Calculated properties

- Sr2MnHgO2Se2 (Cm): r²SCAN average first-shell bond length around the Hg site 2.166 Å